- GaMe3 adsorbed on Ge(100)-(2×1), with one SH and one H on each dimer, and every SH on the same side of the row, coverage 0.78 per nm², intact: r2SCAN+rVV10 (remark: at best metastable, as a reacted form is lower in r2SCAN+rVV10) slab deformation energy 0.12 eV, ΔE_def of the adsorbate 0.14 eV, adsorbate-surface interaction energy relative to the deformed fragments -0.90 eV, nonlocal vdW term of the adsorption energy -0.30 eV
- amorphous In-Ga-Zn oxide (In:Ga:Zn = 4:1:1), O atom (bonded to 3 In; 3.23 Å from the defect) at an O vacancy (charge 0; the missing O was bonded to 4 In; nearest metals In at 1.8 Å, In at 2.0 Å, In at 2.4 Å, In at 2.7 Å and In at 3.6 Å): LAK on r2SCAN geometries (remark: such values missed their lab check; a learned potential made the glass; it may ionize in a larger cell) ¹⁷O quadrupole coupling C_Q (eQV_zz/h) 4.04 MHz
- IrO₂ in P4₂/mnm, tetragonal, Siᵢ center: PBEsol on r2SCAN geometries (remark: not checked against measurements) solution energy of Si relative to bulk Si 1.05 eV
- amorphous In-Ga oxide (In:Ga = 1:5), O atom (of a hydroxyl; neighbours Ga at 1.93 Å (which has 4 O), Ga at 2.03 Å (5 O), In at 2.46 Å (6 O); H at 0.997 Å; 1.0 Å from the defect) at interstitial H (charge +1; as a hydroxyl; nearest metals Ga at 2.5 Å, In at 2.6 Å, Ga at 2.6 Å, Ga at 2.7 Å and In at 2.8 Å): LAK on r2SCAN geometries (remark: such values missed their lab check; a learned potential made the glass) ¹⁷O quadrupole coupling C_Q (eQV_zz/h) -5.04 MHz, η_Q 0.51
- bulk LaCl3 in P63/m, etch reaction LaCl3(s) + dmpe(g) → LaCl3(dmpe)(g) (dmpe = 1,2-bis(dimethylphosphino)ethane): HSE06-D3(BJ)//r2SCAN+rVV10 (remark: only r2SCAN+rVV10 has a lab check's verdict) overall reaction energy per removed atom 1.55 eV
- clean NiSi(010) surface (indexed in Pnma with b as the shortest axis), surface Ni atom (bonded to 4 Si, and to C and Al of the adsorbate; 0.3 Å above the adsorbate-free surface's top heavy atom) beside intact adsorbed AlMe2(OiPr), 0.44 nm⁻² coverage: r2SCAN ΔSCF on r2SCAN+rVV10 geometries (remark: its lab check passed, but had no case like this; the thin slab distorts; the surface is metastable, as it has a lower form; its calibration, in a metal, may not carry over; at best metastable, as a reacted form is lower) E_B(Ni 2p3/2) (E_F = 0, calibrated to one experimental line) 852.90 eV
- amorphous indium-gallium oxide (3:1 In:Ga), O atom (bonded to 3 In at 2.07 to 2.12 Å), no defects, quench #6: r2SCAN (remark: such values missed their lab check; a learned potential made the glass) ¹⁷O quadrupole coupling C_Q (eQV_zz/h) 4.28 MHz, η_Q 0.42
- two-atom system of uncharged Ta and Hg in free space, in the lowest electronic state located: scalar-relativistic r2SCAN energy of the next electron configuration found above the lowest at 1.6 Å separation 0.93 eV, energy of the next electron configuration found above the lowest at 1.8 Å separation 0.55 eV, energy of the next electron configuration found above the lowest at 2 Å separation 0.33 eV, energy of the next electron configuration found above the lowest at 2.2 Å separation 0.19 eV, energy of the next electron configuration found above the lowest at 2.4 Å separation 0.09 eV, energy of the next electron configuration found above the lowest at 2.8 Å separation 0.06 eV